Computed values

| Crystal | Case | Functional | Remark | Result |
|---|---|---|---|---|
| N-doped tetragonal PbTiO₃ (N on the O site at a head-to-tail 90° (101) domain wall) | charge -1, defect at (0.5, 0.5, 0) of the non-polar parent's cell, one defect per 89 Å² of wall | r2SCAN+rVV10 | not checked against measurements; the periodic cell distorts the wall's potential step; uncorrected for its images' field, which can attract the wall | defect binding energy at the domain wall, where positive values favour binding 0.009 eV; abs(ΔE) between the two domains 0.046 eV |
| Fe in place of Ga at the 180° domain wall on (21-30) in wurtzite GaN | an IDB* with a kink every 2½ cells, whose step moves those kinks, charge 0, one defect per 87 Å² of wall | LDA on r2SCAN+rVV10 geometries | not checked against measurements | defect binding energy at the domain wall, where positive values favour binding 0.099 eV; abs(ΔE) between the two domains 0.000 eV |
| N substituting for O at the 180° domain wall on (010) in ferroelectric orthorhombic (Pca2_1) HfO₂ | with the tetragonal pattern kept and the polar layers in register, at +1% biaxial strain across the polar axis, charge -1, defect at (0.25, 0.75, 0.25) of the non-polar parent's cell, 3-fold O site, one defect per 53 Å² of wall | r2SCAN+rVV10 | not checked against measurements; uncorrected for its images' field, which can attract the wall | defect binding energy at the domain wall, where positive values favour binding 0.084 eV; abs(ΔE) between the two domains 0.001 eV |
| Zr in place of Hf at the 180° domain wall on (110) in polar orthorhombic (Pca21) HfO2 | with the tetragonal pattern reversed and the polar layers in register, charge 0, defect at (0, 0, 0) of the non-polar parent's cell, one defect per 73 Å² of wall | r2SCAN+rVV10 | not checked against measurements | defect binding energy at the domain wall, where positive values favour binding 0.001 eV; abs(ΔE) between the two domains 0.001 eV |
| Si in place of Hf at the 180° domain wall on (010) in polar orthorhombic (Pca21) HfO2 | with the tetragonal pattern reversed and the polar layers in register, which is locally Pbca, at -2% biaxial strain across the polar axis, charge 0, defect at (0, 0, 0) of the non-polar parent's cell, one defect per 52 Å² of wall | PBEsol on r2SCAN+rVV10 geometries | not checked against measurements | defect binding energy at the domain wall, where positive values favour binding 0.015 eV; abs(ΔE) between the two domains 0.000 eV |
| Fe substituting for Hf at the 180° domain wall on (010) in ferroelectric orthorhombic (Pca2_1) Hf₀.₅Zr₀.₅O₂ | with the tetragonal pattern reversed and the polar layers in register, which is locally Pbca, cations ordered in planes that alternate along c, charge -1, defect at (0, 0, 0) of the non-polar parent's cell, one defect per 53 Å² of wall | r2SCAN on r2SCAN+rVV10 geometries | not checked against measurements; uncorrected for its images' field, which can attract the wall | defect binding energy at the domain wall, where positive values favour binding 0.004 eV; abs(ΔE) between the two domains 0.000 eV |
| Mg substituting for Hf at the 180° domain wall on (100) in ferroelectric orthorhombic (Pca2_1) Hf₀.₅Zr₀.₅O₂ | with the tetragonal pattern reversed and the polar layers in register, cations ordered in planes that alternate along c, charge -2, defect at (0, 0, 0) of the non-polar parent's cell, one defect per 51 Å² of wall | LDA on r2SCAN+rVV10 geometries | not checked against measurements; the wall slides freely from some places; uncorrected for its images' field, which can attract the wall | defect binding energy at the domain wall, where positive values favour binding 0.293 eV |
| La substituting for Zr paired with an O vacancy at the 180° domain wall on (100) in polar orthorhombic (Pca2₁) ZrO₂ | with the tetragonal pattern reversed and the polar layers in register, charge +1, defect at (0, 0, 0) and (-0.25, -0.25, 0.25) of the non-polar parent's cell, 3-fold O site, one defect per 51 Å² of wall | r2SCAN on r2SCAN+rVV10 geometries | not checked against measurements; a lower state, in which the wall leaves or distant rows reverse, isn't counted; the wall slides freely from some places; the wall is held partway through a step, so it depends on the defects' spacing; uncorrected for its images' field, which can attract the wall | defect binding energy at the domain wall, where positive values favour binding 1.038 eV |